Calculated properties

Task: estimate the binary-encounter-Bethe (BEB) theory on G0W0 levels//ωB97X-D3(BJ) result for gaseous Ru(allyl)Cl(CO)2 (name: (allyl)dicarbonylchlororuthenium) (remark: not checked against measurements).
Answer: Maxwell-averaged electron ionisation rate coefficient ⟨σv⟩ at Te = 2 eV 7.5e-16 m³/s, Maxwell-averaged electron ionisation rate coefficient ⟨σv⟩ at Te = 3 eV 5.5e-15 m³/s, Maxwell-averaged electron ionisation rate coefficient ⟨σv⟩ at Te = 5 eV 3.3e-14 m³/s and Maxwell-averaged electron ionisation rate coefficient ⟨σv⟩ at Te = 10 eV 1.6e-13 m³/s

Q: What does transition-state theory on rev-vdW-DF2 give for an adsorbed S monomer on clean W2N(001) in the tetragonal β-Mo2N-type phase (remark: the same calculation in r2SCAN+rVV10 missed its lab check on barriers; the surface is metastable, as it has a lower form)?
A: The per-path rate constant for hopping in the direction with the second-lowest barrier at 25 °C is 4.8e-16 s⁻¹, the per-path rate constant for hopping in the direction with the second-lowest barrier at 100 °C is 1.9e-10 s⁻¹, the per-path rate constant for hopping in the direction with the second-lowest barrier at 250 °C is 0.00044 s⁻¹ and the per-path rate constant for hopping in the direction with the second-lowest barrier at 400 °C is 1.5 s⁻¹.

Task: estimate the RPBE result for substitutional As on the Si site at the Si-terminated NiSi2(111)/Ta-terminated WC-type TaN(0001) coincidence interface (solute coverage 1 atom per 0.88 nm², 7:12 coincidence cell, 10.9° rotation, TaN strained -1% and -1%) (remark: the same calculation in r2SCAN missed its lab check; an idealized interface, with no sites tried inside the TaN; the conductor would break within itself first).
Answer: Rice-Wang change in work of separation per solute atom, solute on the TaN fracture surface (negative if embrittling) -2.32 eV

Task: estimate the HSE06+D3(BJ)//r2SCAN+rVV10 result for a 2-atom Ta cluster on bare rutile TiO2(110) (lowest form found, unreacted with the surface) (remark: the same calculation in r2SCAN+rVV10 missed its lab check; rests on an intact structure that is metastable against reacting with the surface; the program warned about an electronic state; depends on the slab's thickness).
Answer: per-atom dissociation energy of the supported cluster into isolated adatoms 0.87 eV, detachment energy of one atom to an isolated adatom 1.74 eV and cohesive energy per atom of the adsorbed cluster, including its bonding to the surface, vs. free atoms (positive = bound) 6.00 eV

Q: What does HSE06 on r2SCAN geometries give for an O atom (of a hydroxyl; neighbours Ga at 1.87 Å (which has 5 O), Ga at 1.98 Å (5 O); H at 0.964 Å; 0.96 Å from the defect) at interstitial H (charge +1; as a hydroxyl; nearest metals Ga at 2.5 Å, Ga at 2.5 Å, Ga at 2.8 Å, Ga at 2.8 Å and In at 3.0 Å) in amorphous mixed oxide of indium, gallium and zinc in the atomic proportions 1:4:1 (remark: such values missed their lab check; a learned potential made the glass)?
A: The ¹⁷O C_Q is -6.99 MHz and the ηQ is 0.49.

Q: What does r2SCAN meta-GGA give for a Zn atom (bonded to 3 O and 1 H; to 4 O without the defect; 1.87 Å from the defect) at an O vacancy holding two H (charge 0; as two H on metals; the missing O was bonded to 1 Ga and 2 Zn; nearest metals Ga at 1.9 Å, Zn at 1.9 Å, Zn at 2.1 Å, Zn at 3.1 Å and Ga at 3.3 Å) in amorphous In-Ga-Zn oxide (In:Ga:Zn = 1:1:2) (remark: not checked against measurements; a learned potential made the glass; with the core hole its sign may differ)?
A: The initial-state ΔBE(Zn 1s) vs. the Zn mean in the defect-free film is 0.36 eV and the initial-state Zn 1s core-level binding energy shift relative to the same atom in the defect-free structure is 0.81 eV.

Task: estimate the r2SCAN meta-GGA result for Pt_Rh in rhodium aluminide (Pm-3m) (chemical-potential range limited by precipitation of the pure elements or by vacancies forming spontaneously, without other compounds as competing phases) (remark: not checked against measurements).
Answer: defect formation energy of dissolved Pt, Rh-rich chemical potentials, bulk Pt reference 0.36 eV and defect formation energy of dissolved Pt, Al-rich chemical potentials, bulk Pt reference -1.43 eV

Task: estimate the r2SCAN+rVV10 result for the reaction O-ZnEt* + H2O → O-Zn(OH)* + C2H6 (co-reactant's ligand exchange; following O-H* + ZnEt2 → O-ZnEt* + C2H6; the grafted Zn is bonded to one O and one OH of the surface) on hydroxylated (110) face of rutile SnO2 with 4.7 terminal OH and 4.7 bridging OH per nm² (1.29 nm² simulation cell) (remark: not checked against measurements; other bonds change too; sensitive to the slab's thickness).
Answer: ΔE_rxn from the separated reactants to the separated products -0.94 eV, product-complex energy relative to the separated reactants (products adsorbed, not yet desorbed) -1.39 eV and desorption energy of the gaseous product 0.45 eV

Task: estimate the HSE06 hybrid DFT result for the Y_Zr-La_Zr associate in zircon (ZrSiO4) (charge 0, spin 1, about C1 symmetry, nucleus: O with 1 Si at 1.62 Å, 1 Zr at 2.17 Å and 1 Y at 2.62 Å, 6.99 Å from the atom with the most spin) (remark: the defect's images may have set the spin's place).
Answer: ¹⁷O HFC principal value Aii (lowest in magnitude) 22.9 MHz, oxygen-17 hyperfine interaction tensor eigenvalue with the middle absolute value 23.5 MHz, ¹⁷O principal hyperfine coupling constant (largest in magnitude) -95.2 MHz and core-polarization contribution to the ¹⁷O isotropic hyperfine coupling constant 33.4 MHz

Q: What does LDA on rescaled PBEsol geometries give for the open step along [11-2] on the (111) surface of Ni (Fm-3m) (unreconstructed, one layer high, from the vicinal (465) surface with terraces 12.2 Å wide) (remark: such dipoles came out smaller than the few measured ones)?
A: The dipole moment per step-edge period μ_step (positive for a work function decrease) is 0.322 D.

Task: estimate the harmonic transition-state theory on optB88-vdW//rev-vdW-DF2 result for the elementary step CHNC* + * → CH* + CN* on Pt(111) (remark: the same calculation in rev-vdW-DF2 missed its lab check on barriers).
Answer: log10(k1/s⁻¹), forward step, T = 200 °C 2.8, log10(k1/s⁻¹), forward step, T = 300 °C 4.6, log10(k1/s⁻¹), forward step, T = 400 °C 5.9 and log10 of the site-normalized backward rate constant in s⁻¹ at unit coverages, 300 °C 0.5

Q: What does rev-vdW-DF2 give for the reaction SiCl2I2* → SiCl2I* + I* on Co/Si-terminated CoSi2(110) (remark: not checked against measurements)?
A: The ΔE_rxn (species adsorbed separately) is -1.51 eV.